Calculated properties

amorphous InGaZnO4 of low density (5.53 g/cm³), O vacancy (charge +1; the missing O was bonded to 2 In, 1 Ga and 1 Zn; nearest metals Zn at 1.7 Å, Ga at 1.9 Å, In at 2.3 Å, In at 2.7 Å and Zn at 3.8 Å) by DFT-r2SCAN (remark: not checked against measurements; a learned potential made the glass; this form is never the stable one in HSE06) -> square root of the second central moment of the full EPR spectrum due to In, Ga and H hyperfine interactions 11.5 mT, second-moment width √M_2 of the full In, Ga and H ESR hyperfine envelope omitting the nucleus with the largest share of M_2 9.4 mT, spin-density participation ratio normalised to a cell of about 170 atoms 0.047